DFT results

PBEsol predicts that the neutral platinum vacancy in monoclinic PtS2SnTe2 (Cm) (24-atom cell) (remark: doubtful) has a total magnetization of the cell of 0.291 Bohr magnetons and a largest local magnetic moment (spin contribution) of 0.066 Bohr magnetons.
r2SCAN predicts that an α-cristobalite O2Si(100) slab (P4_12_12) (5.0 Å film) has an electron affinity (EA) of 2.30 eV. In the lab, O2Si (phase not stated) shows an electron affinity of 0.9 eV.
PET-MAD-S 1.6 (machine-learned potential) predicts that a substitutional antimony impurity at the silicon site in zincblende GeSi (1 in 16) has a ΔE_sub of 0.66 eV.
LDA gives the (100) surface of Ru4Cu3Al3 (C2/m) (21.8 Å film) a density of electronic states g(E) within roughly 0.2 eV on either side of the Fermi level of 0.791 states/eV per atom.
r2SCAN gives the (110) surface of SnGe (F-43m) (10.8 Å film, hydrogen-capped) an electron affinity (EA) of 3.77 eV.
WC gives rhombohedral Bi3GaO6 (R3) a formation energy from the elements of -1.30 eV atom⁻¹.
PBE+D3(BJ) gives monoclinic Al2As2Ga3P3 (Cm) a harmonic mean of the directional hole effective masses of 0.224 m0 and a ΔH_mix relative to Ga3Al2P5 (Cm) and Ga3Al2As5 (Cm) of 11.80 meV atom⁻¹.
PBE+D3 predicts that a substitutional tin impurity at the phosphorus site (site 1 of 3) in orthorhombic Al3AsGa3P5 (Pmm2) (1 in 10) (remark: doubtful) has a total magnetization of the cell of 0.316 Bohr magnetons and a largest local magnetic moment (spin contribution) of 0.039 Bohr magnetons.